DFT results

Within rev-vdW-DF2//r²SCAN+rVV10, the reaction N-H* + Mo(NtBu)2(NMe2)2 → N-Mo(NtBu)2(NMe2)* + HNMe2 (Mo(NtBu)2(NMe2)2 = bis(tert-butylimido)bis(dimethylamido)molybdenum) at a full inhibitor layer of acetylacetone (enol) (bound by Hacac + NH2* → C5H7O2* + NH3; 3.4 per nm²), less one molecule per cell, on amorphous Si₃N₄ with surface densities of 4.3 NH₂ and 4.3 NH per nm² (1.16 nm² cell) (remark: not checked against measurements; crowded by its periodic images; from a constrained structure, not a true saddle; its edge-sharing tetrahedra may be unusually reactive; one patch of a glass that a learned potential made; the slab has a lower form) is found to have an activation barrier (from the adsorbed state) of 3.44 eV. The etch step (*C)3SiH + H2O(g) → (*C)3Si(OH) + H2(g) (H2O replacing H) on H-terminated 4H-SiC(0001) (one H per surface Si atom) (0.98 nm² cell) was studied in rev-vdW-DF2//r²SCAN+rVV10 (remark: r2SCAN+rVV10 missed its lab check on barriers; on the hexagonally stacked one of this polytype's two terraces), where its activation barrier (from the adsorbed state) equals 1.60 eV, its transition-state energy (relative to the separated reactants) equals 1.50 eV and its reverse barrier (from the adsorbed products) equals 2.43 eV. Within optB88-vdW//r²SCAN+rVV10, the reaction SiH(NMe2)3 → SiH(NMe2)2* + NMe2* (SiH(NMe2)3 = tris(dimethylamino)silane) on bare tungsten(110) (1.13 nm² cell) (remark: r2SCAN+rVV10 missed its lab check on barriers) is found to have an activation barrier (from the adsorbed state) of 0.20 eV and a transition-state energy (relative to the separated reactants) of -1.62 eV. The reaction BH2* → BH* + H* (decomposition of an adsorbed fragment; the group's H moves to a surface Si atom that is three or more bonds from its site, and its B atom bonds to a surface Si atom that is two bonds from its site) at the two atoms of one dimer (Si-BH2 and Si-H) on Si(001)-(2×1), bare except at the reaction site (2.36 nm² cell) was studied in HSE06-D3(BJ)//r²SCAN+rVV10 (remark: r2SCAN+rVV10 missed its lab check on barriers; a bare dimer is flat rather than buckled in some state; a spin crossing wasn't calculated; a structure isn't fully relaxed; its electronic state is in doubt; the surface rearranged as it relaxed), where its activation barrier equals 1.94 eV and its reverse barrier equals 2.38 eV.